Simulation summary

DD-PBE0 on HSE06 geometries run on 4H-silicon carbide, Si vacancy paired with H in an interstitial position, 4H polytype, charge -2, spin 1/2, on the quasi-cubic site of Si, about C1 symmetry, nucleus: C with 3 Si at 1.78 to 1.79 Å, 3.39 Å from the atom with the most spin finished: isotropic ¹³C hyperfine coupling constant = 15.8 MHz, b(¹³C) (where A∥ = a + 2b) = 6.87 MHz, net spin within the atom's Voronoi cell = 0.071 electrons